compound & space group & theory & direct-transition absorption onset at α = 1 × 10⁴ cm⁻¹ [eV] & theoretical offset of the absorption onset above the band gap [eV] & direct-transition absorption onset at α = 10 × 10⁴ cm⁻¹ [eV] & α_direct at λ = 589 nm [per μm] & η_max of an ideal 0.5 μm thick solar cell (direct transitions only) [%] \\
\hline
Li2WSiN4 & I-4 & r2SCAN shifted to the HSE06 gap & 4.20 & 0.43 & 4.76 & 0.00 & 0.0 \\
K2Cu3As4O12 & C2/m & r2SCAN shifted to the HSE06 gap & 3.68 & 0.10 & 3.94 & 0.00 & 0.5 \\
RbBeAsO4 & Pna21 & r2SCAN shifted to the HSE06 gap & 6.86 & 0.84 & 7.29 & 0.00 & 0.0 \\
CoSi(BO3)2 & R-3 & r2SCAN+U shifted to the HSE06 gap & 5.16 & 0.22 & 7.14 & 0.00 & 0.0 \\
C2H12ClNNa2O8P2 & P21/m & r2SCAN+rVV10 shifted to the HSE06 gap & 7.11 & 0.13 & 8.35 & 0.00 & 0.0 \\
RbAl3P6O20 & C2221 & r2SCAN shifted to the HSE06 gap & 8.69 & 1.14 & 9.60 & 0.00 & 0.0 \\
SrHfGeO5 & C2/c & r2SCAN shifted to the HSE06 gap & 5.81 & 0.34 & 6.77 & 0.00 & 0.0 \\
Lu2MnO2Se2 & P-4m2 & r2SCAN shifted to the HSE06 gap & 3.29 & 0.50 & 3.40 & 0.00 & 2.0 \\